First-principles data

Crystal, Method, Remark, Thermodynamic energy threshold E_thr at 0 K [eV]
gas-phase EI fragmentation NbOBr + e⁻ → [NbBr]⁺ + O + 2e⁻, B2GP-PLYP-D3(BJ)//ωB97X-D3(BJ), not checked against measurements, 14.75
reaction Ga(NCO)3(g) + e⁻ → Ga(NCO)2(g) + NCO⁻(g), B2GP-PLYP-D3(BJ)//ωB97X-D3(BJ), not checked against measurements, 0.76
electron-impact ion-pair formation from gas-phase SiF2ClI giving SiF2Cl⁺ and I⁻, ωB97M-V//ωB97X-D3(BJ), not checked against measurements, 8.81
dissociative electron capture by Ga(OSiH3) in the gas phase to form Ga⁻ and SiH3O, PBE0-D3(BJ)//ωB97X-D3(BJ), not checked against measurements; an atom's spin-orbit lowering may be too small, 4.53
reaction SiCl3(NH3)(g) + e⁻ → SiCl3(g) + NH3⁺(g) + 2e⁻, ωB97M-V//ωB97X-D3(BJ), not checked against measurements, 10.46
gas-phase ion-pair formation e⁻ + GeCl3(OPh) → GeCl2(OPh)⁺ + Cl⁻ + e⁻, ωB97M-V//ωB97X-D3(BJ), not checked against measurements, 8.26
the gas-phase ion-pair formation e⁻ + TaF2Cl2 → TaFCl2⁺ + F⁻ + e⁻, B2GP-PLYP-D3(BJ)//ωB97X-D3(BJ), not checked against measurements, 10.19
gas-phase dissociative ionization e⁻ + Ga(NEtMe)2 → Ga(NEtMe)⁺ + NEtMe + 2 e⁻, B2GP-PLYP-D3(BJ)//ωB97X-D3(BJ), not checked against measurements, 8.41
gas-phase EI fragmentation HfF2 + e⁻ → [HfF]⁺ + F + 2e⁻, CCSD(T)//ωB97X-D3(BJ), not checked against measurements; the spin-orbit correction may lower a closed shell slightly too much, 14.02
gas-phase reaction of Zn(SiH3) with a free electron to produce Zn and the SiH3⁻ anion, r²SCAN-D4//ωB97X-D3(BJ), not checked against measurements, -0.58
gas-phase dissociative electron attachment e⁻ + ZnMe2 → ZnMe⁻ + CH3, PBE0-D3(BJ)//ωB97X-D3(BJ), not checked against measurements, 2.30
gas-phase ion-pair formation e⁻ + SnMe(vinyl) → Sn(vinyl)⁺ + CH3⁻ + e⁻, r²SCAN-D4//ωB97X-D3(BJ), not checked against measurements, 9.12
gas-phase dissociative electron attachment e⁻ + GaH(NMe2)2 → GaH(NMe2) + NMe2⁻, r²SCAN-D4//ωB97X-D3(BJ), not checked against measurements, 2.52
the gas-phase dissociative ionization e⁻ + AlMe2(OSiH3) → AlMe2 + SiH3O⁺ (rearranged) + 2 e⁻, CCSD(T)//ωB97X-D3(BJ), not checked against measurements, 12.16
ionizing collision of an electron with a free GeH4 molecule producing GeH3 + H⁺ + 2e, B2GP-PLYP-D3(BJ)//ωB97X-D3(BJ), not checked against measurements, 17.10
gas-phase dissociative ionization e⁻ + Ga(OiPr)2 → Ga(OiPr) + OiPr⁺ (rearranged) + 2 e⁻, r²SCAN-D4//ωB97X-D3(BJ), not checked against measurements, 7.37
gas-phase dissociative ionization e⁻ + SnMe(OMe) → Sn(OMe) + CH3⁺ + 2 e⁻, ωB97M-V//ωB97X-D3(BJ), not checked against measurements, 12.23
the gas-phase dissociative electron attachment e⁻ + B(NHMe)3 → B(NHMe)2 + NHMe⁻, ωB97M-V//ωB97X-D3(BJ), not checked against measurements, 4.75
electron-impact ion-pair formation from gas-phase GaHCl giving GaCl⁺ and H⁻, PBE0-D3(BJ)//ωB97X-D3(BJ), not checked against measurements, 10.20
PO⁻ + Cl dissociation channel of electron attachment to an isolated POCl molecule, PBE0-D3(BJ)//ωB97X-D3(BJ), not checked against measurements, 2.55
the gas-phase ion-pair formation e⁻ + AsMe2(SMe) → AsMe(SMe)⁺ + CH3⁻ + e⁻, PBE0-D3(BJ)//ωB97X-D3(BJ), not checked against measurements, 9.72
AsF3⁻ + O dissociation channel of electron attachment to an isolated AsOF3 molecule, CCSD(T)//ωB97X-D3(BJ), not checked against measurements, 2.45
gas-phase DEA reaction WSF2 + e⁻ → WF2 + S⁻, CCSD(T)//ωB97X-D3(BJ), not checked against measurements; a ground state's spin is unsure, 3.33
gas-phase dissociative electron attachment e⁻ + BMe2(NHMe) → BMe2⁻ + NHMe, B2GP-PLYP-D3(BJ)//ωB97X-D3(BJ), not checked against measurements, 5.57